First-principles data

adsorbate-free Ge(100) with buckled Ge-Ge dimers in a p(2×2) arrangement, Cl atom (in Cl3Hf; bonded to Hf; Cl-Hf 2.29 Å) of the adsorbed product of the step HfCl4 → HfCl3* + Cl*, coverage 0.78 per nm² by PBEsol ΔSCF on r2SCAN+rVV10 geometries (remark: its lab check passed, but had no case like this; the product may have lower forms; less sure, as electrons probably drifted into a level that the hole pulls down) → core-level Cl 2p3/2 binding energy (from the vacuum level of the adsorbate-free surface, calibrated to one measured line) 203.95 eV
bare Si(100), with buckled dimers (p(2×2)), Cl atom (in Cl2Sn; bonded to Sn, and to Si of the surface; one of 2 alike) of reacted SnCl4 (split into Cl2Sn (on Si) and 2 × Cl (on Si)), coverage 0.85 per nm² by PBEsol ΔSCF on r2SCAN+rVV10 geometries (remark: its lab check passed, but had no case like this; other products may be lower) → core-level Cl 2p3/2 binding energy (from the vacuum level of the adsorbate-free surface, calibrated to one measured line) 204.18 eV
gaseous tetrachlorooxotungsten (WOCl4), Cl atom (bonded to W; one of 4 alike), isolated molecule by r2SCAN ΔSCF on r2SCAN+rVV10 geometries (remark: its lab check passed, but lacked some of these elements) → core-level Cl 2p3/2 binding energy (from the vacuum level, calibrated to one measured line) 206.01 eV, core-level Cl 2p3/2 binding-energy shift (relative to Cl bonded to H in gaseous HCl) -1.38 eV, initial-state part of the Cl 2p3/2 shift (relative to Cl bonded to H in gaseous HCl) 0.41 eV, final-state (screening) part of the Cl 2p3/2 shift (relative to Cl bonded to H in gaseous HCl) -1.79 eV
bare Rh(111) slab, Cl atom (bonded to 3 Rh of the surface; one of 2 alike) of reacted Si2Cl6 (split into 2 × Cl2Si (on Rh) and 2 × Cl (on Rh)), coverage 1.01 per nm² by RPBE ΔSCF on r2SCAN+rVV10 geometries (remark: its lab check passed, but had no case like this; other products may be lower) → core-level Cl 2p3/2 binding energy (from the Fermi level, calibrated to one measured line) 198.55 eV